DFT results

With r2SCAN, we obtain for a Na2HgF6(101) slab [Pnnm] a surface energy σ of 0.32 J m-2.